{"formula": "the reaction SiHBr* → SiH* + Br* on Si-terminated C49-TiSi2(021) (axes a < c < b)", "xc": "harmonic transition-state theory on r2SCAN+rVV10//rev-vdW-DF2", "remark": "the same calculation in rev-vdW-DF2 missed its lab check on barriers", "200 °C forward rate constant, log10(k/s⁻¹)": 10.2, "300 °C forward rate constant, log10(k/s⁻¹)": 10.6, "400 °C forward rate constant, log10(k/s⁻¹)": 10.9, "log10 of the reverse rate constant in s⁻¹ at 300 °C, per site at unit coverages": 4.1}
{"formula": "reaction Si3H8* + F* → SiH3SiH2SiH2* + HF* on Si-terminated Mo3Si(110)", "xc": "harmonic transition-state theory on optB88-vdW//rev-vdW-DF2", "remark": "the same calculation in rev-vdW-DF2 missed its lab check on barriers", "log10 of the forward reaction rate per site in s⁻¹ at unit coverages and 200 °C": -3.7, "log10 of the forward reaction rate per site in s⁻¹ at unit coverages and 300 °C": -0.7, "log10 of the forward reaction rate per site in s⁻¹ at unit coverages and 400 °C": 1.4}
{"formula": "NHN(ads) → NH(ads) + N(ads) on the Mo(110) surface", "xc": "harmonic transition-state theory on optB88-vdW//rev-vdW-DF2", "remark": "the same calculation in rev-vdW-DF2 missed its lab check on barriers", "200 °C forward rate constant, log10(k/s⁻¹)": 10.5, "300 °C forward rate constant, log10(k/s⁻¹)": 11.0, "400 °C forward rate constant, log10(k/s⁻¹)": 11.4, "log10 of the reverse rate constant in s⁻¹ at 300 °C, per site at unit coverages": -8.8}
{"formula": "the reaction SiCH3* → CH3* + Si* on W(110)", "xc": "harmonic transition-state theory on RPBE//rev-vdW-DF2", "200 °C forward rate constant, log10(k/s⁻¹)": -2.4, "300 °C forward rate constant, log10(k/s⁻¹)": 0.1, "400 °C forward rate constant, log10(k/s⁻¹)": 1.9, "log10 of the reverse rate constant in s⁻¹ at 300 °C, per site at unit coverages": 3.9}
{"formula": "the reaction AlBr2I* → AlBr2* + I* on Al-terminated Al3Ta(110)", "xc": "harmonic transition-state theory on optB88-vdW//rev-vdW-DF2", "remark": "the same calculation in rev-vdW-DF2 missed its lab check on barriers", "200 °C forward rate constant, log10(k/s⁻¹)": 9.0, "300 °C forward rate constant, log10(k/s⁻¹)": 9.6, "400 °C forward rate constant, log10(k/s⁻¹)": 10.0, "log10 of the reverse rate constant in s⁻¹ at 300 °C, per site at unit coverages": 11.6, "log10 of the reactive sticking probability at 300 °C": 0.0}
{"formula": "surface step cyclo[CH(SiH2)CHCHCHCH]* → (Cp)* + SiH2* on the Ru/Si-terminated CsCl-type RuSi(110) surface", "xc": "harmonic transition-state theory on optB88-vdW//rev-vdW-DF2", "remark": "the same calculation in rev-vdW-DF2 missed its lab check on barriers", "200 °C forward rate constant, log10(k/s⁻¹)": 6.2, "300 °C forward rate constant, log10(k/s⁻¹)": 7.7, "400 °C forward rate constant, log10(k/s⁻¹)": 8.7, "log10 of the reverse rate constant in s⁻¹ at 300 °C, per site at unit coverages": 11.2}
{"formula": "the reaction CNH2* → NH2* + C* on Hf/N-terminated HfN(100)", "xc": "harmonic transition-state theory on rev-vdW-DF2", "remark": "this method missed its lab check on barriers; the program warned about an electronic state", "200 °C forward rate constant, log10(k/s⁻¹)": 8.3, "300 °C forward rate constant, log10(k/s⁻¹)": 9.2, "400 °C forward rate constant, log10(k/s⁻¹)": 9.8, "log10 of the reverse rate constant in s⁻¹ at 300 °C, per site at unit coverages": 1.1}
{"formula": "the reaction NH2NH* → NHNH* + H* on Ru(10-11)", "xc": "harmonic transition-state theory on RPBE//rev-vdW-DF2", "200 °C forward rate constant, log10(k/s⁻¹)": 5.1, "300 °C forward rate constant, log10(k/s⁻¹)": 6.5, "400 °C forward rate constant, log10(k/s⁻¹)": 7.5, "log10 of the reverse rate constant in s⁻¹ at 300 °C, per site at unit coverages": 0.5}
{"formula": "reaction AlCpCl* → Al(Cp)* + Cl* on Al-terminated Al3Ti(110)", "xc": "harmonic transition-state theory on optB88-vdW//rev-vdW-DF2", "remark": "the same calculation in rev-vdW-DF2 missed its lab check on barriers", "200 °C forward rate constant, log10(k/s⁻¹)": 9.4, "300 °C forward rate constant, log10(k/s⁻¹)": 10.0, "400 °C forward rate constant, log10(k/s⁻¹)": 10.4, "log10 of the reverse rate constant in s⁻¹ at 300 °C, per site at unit coverages": 12.1}
{"formula": "CH2CHC(ads) → CHCHC(ads) + H(ads) on the Rh(211) surface", "xc": "harmonic transition-state theory on r2SCAN+rVV10//rev-vdW-DF2", "remark": "the same calculation in rev-vdW-DF2 missed its lab check on barriers; the slab's lower magnetic state isn't used", "200 °C forward rate constant, log10(k/s⁻¹)": 10.7, "300 °C forward rate constant, log10(k/s⁻¹)": 11.1, "400 °C forward rate constant, log10(k/s⁻¹)": 11.4, "log10 of the reverse rate constant in s⁻¹ at 300 °C, per site at unit coverages": 7.2}
{"formula": "splitting of molecularly adsorbed B2 into 2 B adatoms on Co/Si-terminated CoSi(100)", "xc": "harmonic transition-state theory on r2SCAN+rVV10//rev-vdW-DF2", "remark": "the same calculation in rev-vdW-DF2 missed its lab check on barriers; the surface itself rearranges; the saddle has no imaginary mode on a rigid slab; a lower path, on which other bonds change too, may exist; the barrier may be far too high, as the path may not begin at the reactant's lowest pose; the slab's lower magnetic state isn't used", "200 °C forward rate constant, log10(k/s⁻¹)": -8.7, "300 °C forward rate constant, log10(k/s⁻¹)": -4.9, "400 °C forward rate constant, log10(k/s⁻¹)": -2.2}
{"formula": "OSiO* → SiO* + O* on the Si-terminated TaSi2(10-12) surface", "xc": "harmonic transition-state theory on RPBE//rev-vdW-DF2", "200 °C forward rate constant, log10(k/s⁻¹)": 7.9, "300 °C forward rate constant, log10(k/s⁻¹)": 8.8, "400 °C forward rate constant, log10(k/s⁻¹)": 9.4}
{"formula": "the reaction CH3C* → CH3* + C* on Pt(111)", "xc": "harmonic transition-state theory on r2SCAN+rVV10//rev-vdW-DF2", "remark": "the same calculation in rev-vdW-DF2 missed its lab check on barriers", "200 °C forward rate constant, log10(k/s⁻¹)": -4.6, "300 °C forward rate constant, log10(k/s⁻¹)": -1.5, "400 °C forward rate constant, log10(k/s⁻¹)": 0.7, "log10 of the reverse rate constant in s⁻¹ at 300 °C, per site at unit coverages": 3.8}
{"formula": "the reaction cyclo[CH(SiI2)CHCHCHCH]* → (Cp)* + SiI2* on Si-terminated CoSi2(111)", "xc": "harmonic transition-state theory on optB88-vdW//rev-vdW-DF2", "remark": "the same calculation in rev-vdW-DF2 missed its lab check on barriers", "200 °C forward rate constant, log10(k/s⁻¹)": 8.6, "300 °C forward rate constant, log10(k/s⁻¹)": 9.5, "400 °C forward rate constant, log10(k/s⁻¹)": 10.2, "log10 of the reverse rate constant in s⁻¹ at 300 °C, per site at unit coverages": 8.7}
{"formula": "reaction NH* + O* → OH* + N* on Mo/Si-terminated tetragonal MoSi2(110)", "xc": "harmonic transition-state theory on rev-vdW-DF2", "remark": "this method missed its lab check on barriers", "log10 of the forward reaction rate per site in s⁻¹ at unit coverages and 200 °C": 0.8, "log10 of the forward reaction rate per site in s⁻¹ at unit coverages and 300 °C": 2.9, "log10 of the forward reaction rate per site in s⁻¹ at unit coverages and 400 °C": 4.3, "log10 of the reverse rate constant in s⁻¹ at 300 °C, per site at unit coverages": 7.7}
{"formula": "SiBr2Cl2* → SiBr2Cl* + Cl* on the Si-terminated NbSi2(10-12) surface", "xc": "harmonic transition-state theory on RPBE//rev-vdW-DF2", "remark": "a lower path, on which other bonds change too, may exist; the reactant is unbound in this method, so this means little", "200 °C forward rate constant, log10(k/s⁻¹)": 5.3, "300 °C forward rate constant, log10(k/s⁻¹)": 6.5, "400 °C forward rate constant, log10(k/s⁻¹)": 7.4}